DFT results

- 2×1-reconstructed Ge(100) with both atoms of each dimer terminated by one H apiece, reaction Ge-H* + SiH2Cl2 → Ge-Cl* + SiH3Cl, surface cell area 1.28 nm², p = 10 Pa: transition-state theory on optB88-vdW//r2SCAN+rVV10 (remark: r2SCAN+rVV10 missed its lab check on sticking probabilities) log10 of net reaction events per site per second at 150 °C, disregarding competing reactions -9.6, log10 of net reaction events per site per second at 250 °C, disregarding competing reactions -7.6, log10 of net reaction events per site per second at 350 °C, disregarding competing reactions -6.3, log10 of net reaction events per site per second at 450 °C, disregarding competing reactions -5.3
- clean Pt(111), reaction MoCl5 → MoCl4* + Cl* at a full inhibitor layer of trimethoxy(propyl)silane (bound by Si(nPr)(OMe)3 → SiC6H15O3* + ½ H2; 1.8 per nm²), less one molecule per cell,, surface cell area 1.67 nm², p = 10 Pa: transition-state theory on rev-vdW-DF2//r2SCAN+rVV10 (remark: not checked against measurements; its electronic state is in doubt; the product can fall back, so it assumes a further step that takes 1 s; with estimated vibrations) log10 of net reaction events per site per second at 250 °C, disregarding competing reactions 0.2, log10 of net reaction events per site per second at 400 °C, disregarding competing reactions 0.3, log10 of net reaction events per site per second at 550 °C, disregarding competing reactions 0.4
- amorphous Al$_{2}$O$_{3}$ slab terminated by 7.2 F per nm², reaction HfCl4 → HfCl3* + Cl*, surface cell area 1.11 nm², p = 10 Pa: transition-state theory on HSE06-D3(BJ)//r2SCAN+rVV10 (remark: r2SCAN+rVV10 missed its lab check on sticking probabilities; an unconfirmed saddle; includes a rearrangement of the surface; one patch of a glass that a learned potential made; the product can fall back, so it assumes a further step that takes 1 s; the slab has a lower form; with estimated vibrations) log10 of net reaction events per site per second at 150 °C, disregarding competing reactions 4.1, log10 of net reaction events per site per second at 250 °C, disregarding competing reactions 3.6, log10 of net reaction events per site per second at 350 °C, disregarding competing reactions 2.1, log10 of net reaction events per site per second at 450 °C, disregarding competing reactions -0.1
- amorphous Si3N4 with 4.3 NH2 and 4.3 NH per nm², reaction N-H* + MoO2Cl2 → N-MoO2Cl* + HCl at a full inhibitor layer of 2,2,6,6-tetramethyl-3,5-heptanedione (enol) (bound by Hthd + NH2* → C11H19O2* + NH3; 1.7 per nm²), 1.16 nm² cell, gas at 10 Pa: transition-state theory on r2SCAN+rVV10 (remark: not checked against measurements; from a constrained structure, not a true saddle; its edge-sharing tetrahedra may be unusually reactive; one patch of a glass that a learned potential made; the slab has a lower form; with estimated vibrations) log10 of net reaction events per site per second at 250 °C, disregarding competing reactions -12.6, log10 of net reaction events per site per second at 400 °C, disregarding competing reactions -9.8, log10 of net reaction events per site per second at 550 °C, disregarding competing reactions -8.0
- bare Ru(0001), reaction [C2H3O2]* + HfCp(NMe2)3 → NMe2* + [C2H3O2]Hf(C5H5)(NMe2)2* (HfCp(NMe2)3 = (cyclopentadienyl)tris(dimethylamido)hafnium) at a full inhibitor layer of acetic acid (bound by AcOH → C2H3O2* + ½ H2; 7.6 per nm²), 1.57 nm² cell, gas at 10 Pa: transition-state theory on rev-vdW-DF2//r2SCAN+rVV10 (remark: not checked against measurements; from a constrained structure, not a true saddle; the final products' energy is unknown; with estimated vibrations) log10 of net reaction events per site per second at 150 °C, disregarding competing reactions -70.9, log10 of net reaction events per site per second at 250 °C, disregarding competing reactions -58.7, log10 of net reaction events per site per second at 350 °C, disregarding competing reactions -50.3
- amorphous HfO$_{2}$ with 6.7 OH per 100 Å² of surface, reaction O-H* + MoO2Br2 → O-MoOBr2(OH)*, surface cell area 1.19 nm², p = 10 Pa: transition-state theory on optB88-vdW//r2SCAN+rVV10 (remark: r2SCAN+rVV10 missed its lab check on sticking probabilities; one patch of a glass that a learned potential made; the product can fall back, so it assumes a further step that takes 1 s) log10 of net reaction events per site per second at 150 °C, disregarding competing reactions -3.3, log10 of net reaction events per site per second at 250 °C, disregarding competing reactions -2.6, log10 of net reaction events per site per second at 350 °C, disregarding competing reactions -3.0, log10 of net reaction events per site per second at 450 °C, disregarding competing reactions -4.4
- NH$_{2}$/OH/NH-terminated amorphous Si$_{2}$N$_{2}$O (1.7, 3.4 and 3.4 groups/nm², respectively), reaction O-H* + Si3H8 → O-SiH2(SiH3)* + SiH4, surface cell area 1.18 nm², p = 10 Pa: transition-state theory on r2SCAN+rVV10 (remark: this method missed its lab check on sticking probabilities; its edge-sharing tetrahedra may be unusually reactive; one patch of a glass that a learned potential made; the slab has a lower form; with estimated vibrations) log10 of net reaction events per site per second at 150 °C, disregarding competing reactions -13.8, log10 of net reaction events per site per second at 250 °C, disregarding competing reactions -11.5, log10 of net reaction events per site per second at 350 °C, disregarding competing reactions -9.9, log10 of net reaction events per site per second at 450 °C, disregarding competing reactions -8.7
- clean Co(0001), reaction MoO2Br2 → MoO2Br* + Br*, surface cell area 0.84 nm², p = 10 Pa: transition-state theory on rev-vdW-DF2//r2SCAN+rVV10 (remark: this method missed its lab check on sticking probabilities; the adsorbed molecule has a nearly broken bond; the product can fall back, so it assumes a further step that takes 1 s) log10 of net reaction events per site per second at 150 °C, disregarding competing reactions 3.2, log10 of net reaction events per site per second at 250 °C, disregarding competing reactions 2.5, log10 of net reaction events per site per second at 350 °C, disregarding competing reactions 2.1, log10 of net reaction events per site per second at 450 °C, disregarding competing reactions 1.7
- clean Cu(111), reaction [C4H9S]* + Hf(NMe2)4 → NMe2* + [C4H9S]Hf(NMe2)3 (Hf(NMe2)4 = tetrakis(dimethylamido)hafnium) at a full inhibitor layer of butanethiol (bound by BuSH → C4H9S* + ½ H2; 6.1 per nm²), surface cell area 1.48 nm², p = 10 Pa: transition-state theory on rev-vdW-DF2//r2SCAN+rVV10 (remark: not checked against measurements; a surface atom is drawn up, over an unknown barrier; an inhibitor lifts off the surface, over an unknown barrier; from a constrained structure, not a true saddle; includes a rearrangement of the surface; the final products' energy is unknown; the top may be a constrained point on the way into the layer; with estimated vibrations) log10 of net reaction events per site per second at 150 °C, disregarding competing reactions -36.6, log10 of net reaction events per site per second at 250 °C, disregarding competing reactions -30.6, log10 of net reaction events per site per second at 350 °C, disregarding competing reactions -26.5
- Cu2O(100) with 5.6 bridging OH per nm² (a model of copper's native oxide), reaction Ru(tmm)(CO)3 → Ru(tmm)(CO)2* + CO (Ru(tmm)(CO)3 = tricarbonyl(trimethylenemethane)ruthenium) at a full inhibitor layer of butanethiol (bound by BuSH + OH* → C4H9S* + H2O; 5.6 per nm²), less one molecule per cell,, 1.43 nm² cell, gas at 10 Pa: transition-state theory on r2SCAN+rVV10 (remark: not checked against measurements; from a constrained structure, not a true saddle; the final products' energy is unknown; with estimated vibrations) log10 of net reaction events per site per second at 150 °C, disregarding competing reactions -40.5, log10 of net reaction events per site per second at 250 °C, disregarding competing reactions -33.0, log10 of net reaction events per site per second at 350 °C, disregarding competing reactions -27.9
- TiN (100), bare, reaction Mo(C6H6)2 → C12H11Mo* + H* (by C-H scission, on the surface's metal atoms) at a full inhibitor layer of bis(dimethylamino)dimethylsilane (bound by SiMe2(NMe2)2 → SiC4H12N* + C2H6N*; 1.1 per nm²), less one molecule per cell,, surface cell area 1.78 nm², p = 10 Pa: transition-state theory on r2SCAN+rVV10 (remark: not checked against measurements; a structure isn't fully relaxed; assumes that the H is carried off; its electronic state is in doubt; with estimated vibrations) log10 of net reaction events per site per second at 150 °C, disregarding competing reactions -6.6, log10 of net reaction events per site per second at 250 °C, disregarding competing reactions -5.3, log10 of net reaction events per site per second at 350 °C, disregarding competing reactions -4.4
- clean W(110), reaction HfCp(NMe2)3 → C11H22HfN3* + H* (by C-H scission; HfCp(NMe2)3 = (cyclopentadienyl)tris(dimethylamido)hafnium) at a full inhibitor layer of butanoic acid (bound by nPrCOOH → C4H7O* + O* + ½ H2; 4.0 per nm²), surface cell area 1.48 nm², p = 10 Pa: transition-state theory on r2SCAN+rVV10 (remark: not checked against measurements; a product has no bond to the surface, and might desorb; assumes that the H is carried off; with estimated vibrations) log10 of net reaction events per site per second at 150 °C, disregarding competing reactions -5.2, log10 of net reaction events per site per second at 250 °C, disregarding competing reactions -5.6, log10 of net reaction events per site per second at 350 °C, disregarding competing reactions -5.8